- face-centered cubic Co, biaxially strained by +1.2% in the (001) plane: EAM (force field) E(ε) − E(0) 2.374 meV atom⁻¹, mean in-plane stress σ_∥ (positive = tensile) 2.696 GPa
- RuMoWO9 (space group P4mm), ε_biax = +2% in the (110) plane, all other strains zero: PET-OMat-S (machine-learned potential) E(ε) − E(0) 10.48 meV atom⁻¹, mean in-plane stress σ_∥ (positive = tensile) 5.760 GPa
- MoWO6, atomically thin sheet, uniaxially strained by -1.2% along a shortest lattice vector: DFT (PBE) E(ε) − E(0) 1.429 meV atom⁻¹, uniaxial membrane stress (negative in compression) -1.864 N/m
- Zr2PbBaO6 (space group P4/mmm), uniaxial strain ∥ [110]: +1.5%: PET-OMat-S (machine-learned potential) E(ε) − E(0) 2.112 meV atom⁻¹, uniaxial stress σ (positive in tension) 3.031 GPa
- PdNiSi2 (space group Pmn21), -4.5% uniaxial strain along [010]: DFT (PBE) (remark: doubtful) E(ε) − E(0) 17.04 meV atom⁻¹
- TaGaSr2O6 (space group Fm-3m), biaxially strained by +1% in the (110) plane: DFT (PBE) E(ε) − E(0) 2.489 meV atom⁻¹, mean in-plane stress σ_∥ (positive = tensile) 3.090 GPa
- GeSb2SeTe3 (space group R3m), ε_biax = +1.6% in the (0001) plane, all other strains zero: rev-vdW-DF2 E(ε) − E(0) 4.531 meV atom⁻¹, mean in-plane stress σ_∥ (positive = tensile) 1.542 GPa
- Ti3VC2N2 (space group R-3m), -1.6% uniaxial strain along [0001]: PET-OMAD-S (machine-learned potential) E(ε) − E(0) 2.769 meV atom⁻¹, uniaxial stress σ (positive in tension) -5.859 GPa
- VN (space group P6_3mc), biaxially strained by +1% in the (0001) plane: PET-MAD-S 1.6 (machine-learned potential) E(ε) − E(0) 1.411 meV atom⁻¹, mean in-plane stress σ_∥ (positive = tensile) 2.128 GPa
- SnZn4SiO8 (space group F-43m), +3.6% shear deformation between [110] and [001]: rigid-ion Morse (force field) E(ε) − E(0) 3.471 meV atom⁻¹, shear stress τ 2.956 GPa
- PbMgS2 (space group Pmmn), uniaxial strain ∥ [100]: +1%: DFT (PBEsol) E(ε) − E(0) 0.565 meV atom⁻¹, uniaxial stress σ (positive in tension) 0.874 GPa
- CsI (space group Fm-3m), +3% biaxial strain in the (001) plane, other dimensions held: DFT (PBE) E(ε) − E(0) 6.349 meV atom⁻¹, mean in-plane stress σ_∥ (positive = tensile) 0.521 GPa
- ZrSiC2 (space group R3m), uniaxial strain ∥ [0001]: +2.25%: DFT (r2SCAN) E(ε) − E(0) 6.673 meV atom⁻¹, uniaxial stress σ (positive in tension) 7.093 GPa
- TiZrHfN3 (space group Imm2), biaxially strained by +0.8% in the (001) plane: PET-MAD-S 1.6 (machine-learned potential) E(ε) − E(0) 1.930 meV atom⁻¹, mean in-plane stress σ_∥ (positive = tensile) 3.432 GPa
- VAlC2 (space group P3m1), biaxially strained by -1% in the (0001) plane: PET-OMat-S (machine-learned potential) E(ε) − E(0) 2.766 meV atom⁻¹, mean in-plane stress σ_∥ (positive = tensile) -4.012 GPa
- PdPtTe2Se2 (space group P3m1), uniaxial strain ∥ [11-20]: +2%: PET-MAD-S 1.6 (machine-learned potential) E(ε) − E(0) 2.578 meV atom⁻¹, uniaxial stress σ (positive in tension) 1.786 GPa